CoCu₂GdBa₂O₇ (Pmmm) was studied in r²SCAN+U, where its density equals 6.92 g/cm³ and its energy above competing phases equals 18 meV/atom. the iron nickel antimonide FeNiSb₄ (P2/m) was studied in r2SCAN, where its density equals 8.00 g/cm³, its energy above competing phases equals 41 meV/atom, its cohesive energy equals 3.31 eV/atom and its states at Fermi level equals 0.24 per eV per atom. Experimentally, Fe0.5Ni0.5Sb2 (alloy, loellingite, Pnnm) has a density of 8.12 g/cm³. Within r2SCAN, the chromium rhodium telluride CrRh₂Te₄ (C2/m) is found to have a density of 7.80 g/cm³, an energy above competing phases of 12 meV/atom, a cohesive energy of 3.78 eV/atom and a states at Fermi level of 0.33 per eV per atom. Within r²SCAN+rVV10, Zn₄SeS₃ (P-43m) is found to have a density of 4.51 g/cm³, an energy above competing phases of 8 meV/atom and a cohesive energy of 3.25 eV/atom. Within r²SCAN+rVV10, Hf6Zr3N (Cmc21) is found to have a density of 10.96 g/cm³, an energy above competing phases of 24 meV/atom, a cohesive energy of 6.72 eV/atom and a states at Fermi level of 0.63 per eV per atom. the platinum selenide Pt₂Se₃ (R-3m) was studied in vdW-DF-cx, where its density equals 10.58 g/cm³, its energy above competing phases equals 6 meV/atom and its states at Fermi level equals 0.29 per eV per atom. Within r2SCAN, orthorhombic calcium hafnate (Pnma) is found to have a density of 6.99 g/cm³, an energy above competing phases of -38 meV/atom and a cohesive energy of 7.07 eV/atom. Ag2Zn(CO3)2 (R-3) was studied in r²SCAN+rVV10, where its density equals 5.56 g/cm³, its energy above competing phases equals 37 meV/atom and its cohesive energy equals 4.86 eV/atom. Within r²SCAN+rVV10, the potassium beryllium oxide K₆BeO₄ (P6₃mc) is found to have a density of 2.81 g/cm³, an energy above competing phases of 93 meV/atom and a cohesive energy of 3.41 eV/atom. cubic strontium titanate (Pm-3m) was studied in r2SCAN, where its density equals 5.11 g/cm³, its energy above competing phases equals -46 meV/atom and its cohesive energy equals 6.44 eV/atom. In the lab, it shows a density of 5.117 g/cm³ (single crystal). Within r2SCAN, DySb (dysprosium antimonide) (Fm-3m) is found to have a density of 7.98 g/cm³, an energy above competing phases of -303 meV/atom and a states at Fermi level of 0.11 per eV per atom. the titanium niobium arsenide TiNbAs (Pnma) was studied in r2SCAN, where its density equals 7.16 g/cm³, its energy above competing phases equals -12 meV/atom, its cohesive energy equals 5.47 eV/atom and its states at Fermi level equals 0.49 per eV per atom. Within r²SCAN+rVV10, rock-salt calcium telluride is found to have a density of 4.36 g/cm³ and a cohesive energy of 4.29 eV/atom. In experiments on it, the density is 4.33 g/cm³ (B1) and the cohesive energy is 662 kJ/mol (heats of formation). the Sc-Co-Ru compound Sc₄Co₃Ru (Im-3m) was studied in r2SCAN, where its density equals 6.07 g/cm³, its energy above competing phases equals 23 meV/atom, its cohesive energy equals 4.91 eV/atom and its states at Fermi level equals 0.37 per eV per atom. the calcium yttrium oxide Ca₂YO₃ (Immm) was studied in r2SCAN, where its density equals 4.39 g/cm³, its energy above competing phases equals 97 meV/atom, its cohesive energy equals 5.93 eV/atom and its states at Fermi level equals 0.23 per eV per atom. SnSeS (P21/c) was studied in r²SCAN+rVV10, where its density equals 4.34 g/cm³, its energy above competing phases equals 109 meV/atom and its cohesive energy equals 3.45 eV/atom. Within r²SCAN+rVV10, Ba3Ag4Bi4 (Immm) is found to have a density of 8.55 g/cm³, an energy above competing phases of 17 meV/atom, a cohesive energy of 3.32 eV/atom and a states at Fermi level of 0.16 per eV per atom. Within r2SCAN, the beryllium scandium zirconium nitride BeSc₂₈Zr₄N₃₂ (P-43m) (nonmagnetic calculation) is found to have a density of 4.65 g/cm³, a cohesive energy of 6.57 eV/atom and a states at Fermi level of 0.133 per eV per atom. Pd5Al2 (Ibam) was studied in r2SCAN, where its density equals 9.44 g/cm³, its energy above competing phases equals 36 meV/atom, its cohesive energy equals 4.65 eV/atom and its states at Fermi level equals 0.32 per eV per atom. the Nb-Rh-Au compound Nb₆RhAu (Pm-3) was studied in PBEsol, where its density equals 10.48 g/cm³, its energy above competing phases equals -2 meV/atom and its states at Fermi level equals 0.90 per eV per atom. Within r²SCAN+rVV10, Sc3GaO6 (Ia-3) is found to have a density of 4.41 g/cm³, an energy above competing phases of 46 meV/atom and a cohesive energy of 6.71 eV/atom. Sr2Si5N8 (Cc) was studied in r2SCAN, where its density equals 3.80 g/cm³, its energy above competing phases equals 10 meV/atom and its cohesive energy equals 5.72 eV/atom. Within r2SCAN, CuZn2GaS4 (I-42m) is found to have a density of 4.27 g/cm³, an energy above competing phases of 3 meV/atom and a cohesive energy of 3.53 eV/atom. Within r²SCAN+rVV10, AgInTeSe (Cc) is found to have a density of 5.85 g/cm³, an energy above competing phases of 6 meV/atom and a cohesive energy of 3.14 eV/atom.